Simulation summary

Q: What does DFT-r2SCAN give for MoB2 in P-6m2?
A: The density is 7.19 g/cm^3, the energy relative to the most stable decomposition products is 36 meV atom⁻¹, the cohesive energy E_c is 6.42 eV/atom and the DOS at E_F is 0.25 per eV per atom.
When MoB2 (phase not stated) is measured, the density is 7.78 g/cm³ (X-ray density) and the cohesive energy is 446.1 kcal/mol (derived from formation enthalpy at 298 K).

Q: What does r2SCAN+U give for ZnCrVO5 in C2/c?
A: The density is 4.34 g/cm^3.